Computed values

When the (100) surface plane of tetragonal Ni₂Sb₂Sr in P4/nmm (4.5 Å slab) is calculated with PET-OMat-S (machine-learned potential), the specific surface energy is 0.59 J/m^2.
When a (001) surface slab of Ir₂Rh (approximately 11 Å thick) is calculated with r²SCAN, the vacuum work function is 5.37 eV.
We ran r²SCAN on the (10-10) surface of CoPtCu4 in P-3m1 (6.7 Å film) and found that its specific surface energy is 1.82 J/m^2.
When Sb substituting for Au in trigonal AuPd₂Se₃ in P3̄m1 (1/6 substitution) is calculated with rev-vdW-DF2, the DOS within ~0.4 eV of EF is 0.287 states/eV per atom.
When the (101) surface plane of tetragonal AuCuIn₄ in P4/mmm (14.8 Å slab) is calculated with r2SCAN+D4, the specific surface energy is 0.86 J/m^2.
We ran HSE06+D3(BJ) on an atomically thin sheet of trigonal In₂Se₄Zn in P3m1 (1-layer-thick film) (remark: doubtful: the run may have ended in a false, metastable or unconverged electronic or spin state) and found that its E_vac − E_CBM is 6.63 eV.
When Al substituting for Si (site 2 of 3) in tetragonal GeSi₇ in I4̄2m (1/28 substitution) is calculated with r²SCAN, the a-axis lattice constant is 5.467 angstrom, the c-axis lattice parameter is 11.01 angstrom, the avg. dopant–NN distance (4 neighbors) is 2.435 angstrom and the relative change in volume per atom is 0.859 %.
When MoGeO4 in I41md is calculated with HSE12, the max. atomic spin moment ms is 1.288 μB.
We ran GGA-PBEsol on Si substituting for Pd in L12 FePd₃ in Pm3̄m (1/24 substitution) (remark: doubtful: the average over energy may be far from the value at the Fermi level itself, and can even change the other way) and found that its DOS within ~0.4 eV of EF is 1.015 states/eV per atom and its spin polarization P close to the Fermi level is -59.10 %.
When a neutral Sr vacancy defect in rhombohedral PtRh₃Sr₂ in R3̄m (24-atom supercell, referenced to the pure elements) is calculated with HSE (remark: doubtful: it includes the strain energy of another functional's geometry), the defect formation enthalpy ΔHf is 3.05 eV.
We ran HSE on Pd substituting for Rh in cubic Co₂Rh in Fd3̄m (1/8 substitution) and found that its DOS within ~0.4 eV of EF is 0.408 states/eV per atom, its spin polarization P close to the Fermi level is -46.79 %, its total magnetization of the cell is 37.98 μB and its max. atomic spin moment ms is 2.217 μB.
We ran r²SCAN on Sn substituting for Pt in B20 PtAl in P213 (1 in 16) and found that its DOS within ~0.4 eV of EF is 0.223 states/eV per atom.